Computed values

formula & symmetry & system & functional & remark & result \\
\hline
CrNaK3Cl6 & R-3m & P = 2 GPa & LAK & - & net magnetization 0.4 μ_B/atom \\
NbLaSr2O6 & Pmm2 & - & MACE-MPA-0 (machine-learned potential) & without LO-TO splitting & maximum zone-center phonon frequency (no LO-TO splitting) 711 cm⁻¹ \\
NiTi2Si & I-4m2 & - & DFT-PBE & - & DOS near E_F (about ±0.2 eV) 0.955 states/eV per atom; mean Fermi speed 2.138 10⁵ m/s \\
niobium iron antimonide & F-43m & - & DFT-PBE & - & mean atomic volume 18 Å³/atom \\